DFT results

gaseous AlMe3(OMe2)⁺ (doublet, cation of: (dimethyl ether)trimethylaluminium) was studied in ωB97X-D3(BJ), where its max. bond angle C-Al-O equals 109 °.